PBEsol predicts that the (001) surface of BaAg$_{2}$GeS$_{4}$ (I222) (8.0 Å slab) has a valence band maximum below the vacuum level of 5.31 eV.
HSE12s gives the (100) surface of LiCaBi (Pnma) (3.8 Å film) a valence band maximum below the vacuum level of 3.21 eV.
r2SCAN+D3(BJ) gives a 2D sheet of Mg$_{2}$VI$_{6}$ (P-31m) (2 ML) a valence band maximum below the vacuum level of 5.45 eV.
HSE06+D3 predicts that a 2D sheet of NbSeSI$_{2}$ (P-1) (2 ML) has a valence band maximum below the vacuum level of 5.78 eV.
r2SCAN+rVV10 predicts that a 2D sheet of ordered Hf$_{0.6}$Zr$_{0.4}$S$_{1.8}$Te$_{0.2}$ (Cm) (1L) has a valence band maximum below the vacuum level of 5.50 eV.
r2SCAN+D3(BJ) predicts that a 2D sheet of ScSCl (Pmmn) (3 ML) has a valence band maximum below the vacuum level of 7.05 eV.
PBEsol predicts that the (10-11) surface of SrCu2Se2 (P-3m1) (9.5 Å film) has a valence band maximum below the vacuum level of 3.67 eV.
HSE06 predicts that the (11-20) surface of ScSH (P-6m2) (3.5 Å slab) has a valence band maximum below the vacuum level of 6.75 eV.
HSE03 gives the (001) surface of AlNbO$_{4}$ (P2/c) (9.7 Å slab) a valence band maximum below the vacuum level of 7.67 eV.
PBEsol predicts that a (001) film of PbCl2 (about 9 Å thick, with Br for the outermost Cl) has a valence band maximum below the vacuum level of 6.58 eV.
r2SCAN gives the (010) surface of In3Al2N3P2 (Cm) (3.6 Å film) a valence band maximum below the vacuum level of 5.70 eV.
PBEsol predicts that the (0001) surface of NiGeO$_{3}$ (R-3) (18.2 Å slab) has a valence band maximum below the vacuum level of 5.13 eV.
HSE03 predicts that a sheet of Lu2PbCl2 (R-3m) (2 layers) has a valence band maximum below the vacuum level of 3.35 eV.
LDA predicts that the (11$\bar{2}$0) surface plane of Li$_{2}$KAsBr$_{6}$ (R$\bar{3}$, rhombohedral) (13.4 Å film) has a valence band maximum below the vacuum level of 6.88 eV.
PBEsol gives the (010) surface of BaSI (C2/m) (12.7 Å slab) a valence band maximum below the vacuum level of 4.45 eV.
rev-vdW-DF2 gives a 2D sheet of ordered W$_{0.5}$Mo$_{0.5}$S$_{0.5}$Se$_{1.5}$ (P2$_{1}$/m) (1L) (remark: doubtful) a valence band maximum below the vacuum level of 5.71 eV.